Simulation summary

According to DFT-LDA, the (001) surface plane of Au₂Cu (#139) (d_slab = 17.2 Å) has a vacuum work function of 5.37 eV. According to HSE, a neutral N vacancy (site 1 of 5) in Hf4Ti2CN5 (P3m1) (48-atom cell) has a density of electronic states g(E) within roughly 0.4 eV on either side of the Fermi level of 0.263 states/eV per atom. At the GGA-PBEsol level, a neutral S vacancy (4-fold site) in KAlS₂ (#5) (32-atom cell, μi = μi(pure element)) shows a formation energy E_f of 3.42 eV. According to DD-r²SCANH, pyrochlore Lu₂Ti₂O₇ has a 50th-percentile optical transition energy of 9.114 eV.